DFT results

CuSn2As3 in Cc, S substituting for As (site 2 of 3), 1 in 18 by DFT-LDA → theoretical energy gap between occupied and unoccupied states 0.000 eV
Cu2SiS3 in Cmc21, tellurium at the sulfur position (next to 3 Cu and 1 Si), 1/18 substitution by hybrid DFT (HSE06) → a 11.12 angstrom, b-axis length 6.470 angstrom, length of lattice vector c 6.096 angstrom, mean dopant-site bond length (CN = 4) 2.509 angstrom, relative change in volume per atom 2.313 %
perovskite LaZrNO2, sulfur at the nitrogen position, 1/8 substitution by r2SCAN+D3(BJ) → ΔE_sub 0.7 eV
HfZr3N2 in P-3m1, neutral nitrogen vacancy defect (next to 6 Zr), relative to the pure elements, supercell of 36 atoms by DFT (r2SCAN) → formation enthalpy 4.1 eV
InAl4GaTe3Se3 in Cm by r2SCAN+D3(BJ) → ρ 4.324 g/cm3, mean nearest-neighbour (NN) spacing 2.519 angstrom, a 17.40 angstrom, b-axis length 3.969 angstrom, length of lattice vector c 10.56 angstrom, conventional unit-cell parameter β 106.2 °
Zr3S4Se2 in P-3m1, P substituting for Se, 1 in 14 by r2SCAN+rVV10 → theoretical widest gap in the density of states around EF 0.617 eV, theoretical energy gap between occupied and unoccupied states 0.000 eV
LaPtPdIn in P63mc, (10-10) surface, 8.0 Å film by optB86b-vdW → vacuum work function 3.7 eV
MgCuP in P4/nmm by DFT (r2SCAN) → a 3.828 angstrom, length of lattice vector c 6.128 angstrom
In3GaP2Sb2 in R3m, germanium at the gallium position, 1/4 substitution by MVS → electronic DOS in a window of about ±0.4 eV centered on the Fermi energy 0.134 states/eV per atom
YAgS2 in C2/m, (110) surface, 11.5 Å film by r2SCAN+D3(BJ)-ATM+SOC (remark: doubtful: it includes the strain energy of another functional's geometry) → surface energy per unit area 0.8 J m-2
RuCuGa2 in P4/mmm by DFT (r2SCAN) → electronic DOS in a window of about ±0.2 eV centered on the Fermi energy 0.283 states/eV per atom, ⟨vF⟩ 6.830 10⁵ m/s
BaCoSi2, (100) slab, about 10 Å thick, orientation given in the ordered crystal's axes, with lanthanum in place of the outermost barium by HISS → electronic DOS in a window of about ±0.2 eV centered on the Fermi energy 0.521 states/eV per atom
LiBS2 (lithium metathioborate) in I-42d by rMS-RPBEl → electron effective mass m* 0.43 m_e
Ga3AlP3As in Pm, neutral gallium-on-phosphorus antisite defect (next to 2 Al and 2 Ga), relative to the pure elements, supercell of 32 atoms by PET-OMat-S (machine-learned potential) → formation enthalpy 2.8 eV
ZnTiO3 (zinc metatitanate) in P-1, (100) slab, 9.9 Å slab by hybrid DFT (HSE06) → theoretical lowest direct bandgap 5.055 eV [experiment: bulk ZnTiO3 (R-3): band gap 3.1 eV]
BaCuGa2 in Cmcm, (001) slab, 3.5 Å slab by DFT (r2SCAN) → surface energy per unit area 1.0 J m-2